DFT results

When orthorhombic Ac2BaO4 in No. 62 is calculated with r²SCAN, the theoretical smallest direct gap is 3.62 eV.